Computed values

* α-cristobalite SiO2(101) slab with 4.9 single Si–OH groups per square nanometer of surface, reaction O-Sn(NMe2)3* + N2H4 → O-Sn(NMe2)2(NHNH2)* + HNMe2 (co-reactant's ligand exchange; following O-H* + Sn(NMe2)4 → O-Sn(NMe2)3* + HNMe2; the grafted Sn is bonded to one O of the surface), in-plane supercell area of 1.63 nm²: RPBE//r2SCAN+rVV10 (remark: not checked against measurements) adsorption energy prior to reaction (negative values indicate binding) 0.00 eV, reaction energy from separated reactants to separated products -0.24 eV, energy of the separated products relative to the separated reactants for the best site identified -0.28 eV, energy change on going from infinitely separated reactants to surface-bound products, before any desorb 0.03 eV, energy cost of releasing the product molecule from the surface into the gas phase -0.27 eV